Simulation summary

crystal & space group & functional & result \\
\hline
tetragonal La2GeWO8 & I-4 & r²SCAN & static k value 16.8 \\
rhombohedral InSnSbSe & R3m & r2SCAN+rVV10 & vibrational free energy F_vib at T = 50 K 18 meV per atom; vibrational free energy F_vib at T = 100 K 10 meV per atom; vibrational free energy F_vib at T = 200 K -20 meV per atom; vibrational free energy F_vib at T = 298 K -62 meV per atom; vibrational free energy F_vib at T = 600 K -234 meV per atom; vibrational free energy F_vib at T = 1000 K -523 meV per atom \\